DFT results

amorphous Ga-Zn oxide (Ga:Zn = 1:5), O atom (bonded to 1 Ga and 2 Zn; to 1 Ga and 3 Zn without the defect; 2.85 Å from the defect) at an O vacancy holding two H (charge 0; as two H on metals; the missing O was bonded to 1 Ga and 3 Zn; nearest metals Ga at 1.8 Å, Zn at 2.0 Å, Zn at 2.7 Å, Zn at 2.8 Å and Zn at 3.1 Å)
functional: HSE06 on r2SCAN geometries
remark: such values missed their lab check; a learned potential made the glass
quadrupole coupling C_Q of ¹⁷O: 3.05 MHz

clean monoclinic ZrO₂(-111) surface, O atom (bonded to C, and to Zr of the surface; one of 2 alike) of intact adsorbed CO2, coverage 0.75 per nm²
functional: PBEsol ΔSCF on r2SCAN+rVV10 geometries
remark: not checked against measurements
core-level O 1s binding-energy shift (relative to O bonded to C in gaseous CO2): -4.90 eV

a-InGaZnO₄ obtained at a quenching rate of 270 K ps⁻¹, O atom (neighbours Ga at 1.83 Å (which has 4 O), Zn at 1.89 Å (4 O), Ga at 1.92 Å (5 O)), defect-free, quenched sample 8, 1 eV broadening, energy scale calibrated to ZnO's measured peak
functional: r2SCAN with half a core hole
remark: not checked against measurements; a learned potential made the glass
peak cross-section of the O K-edge absorption (1st of 4 peaks): 1.07 Mb
peak cross-section of the O K-edge absorption (2nd of 4 peaks): 0.94 Mb
peak cross-section of the O K-edge absorption (3rd of 4 peaks): 0.91 Mb
peak cross-section of the O K-edge absorption (4th of 4 peaks): 0.56 Mb

low quartz (silica), Zr_Si-Va_O, net spin 0 μB at charge +2 and 1 μB at charge +1, in a metastable form at charge +1
functional: hybrid DFT (HSE06)
remark: it has rearranged away from the named sites; one charge is never the lowest (negative U); an unsure charge correction; other motions may carry the capture; one vibration describes it poorly; such barriers missed their lab check, and real ones can be far lower
Marcus capture barrier (electron capture at charge +2): 0.44 eV